With BLYP, we obtain for Nb4VC5 (#166) (under biaxial strain of +2% in the (11-20) plane) a density of states within about 0.2 eV of the Fermi level of 0.447 states/eV per atom.
With r2SCAN meta-GGA, we obtain for ZnCdO2 (P4/mmm) (+3.6% biaxial strain in the (100) plane) a density of states within about 0.2 eV of the Fermi level of 0.053 states/eV per atom, an energy relative to the unstrained cell of 22.72 meV/atom and a mean in-plane stress, positive in tension of 8.582 GPa.
With DFT (PBEsol), we obtain for YPt5 (P6/mmm) (on the lattice of YRh5) (remark: doubtful) a density of states within about 0.2 eV of the Fermi level of 0.576 states/eV per atom.
With r2SCAN+rVV10, we obtain for W2MoGeSi5 (#8) a density of states within about 0.2 eV of the Fermi level of 0.074 states/eV per atom.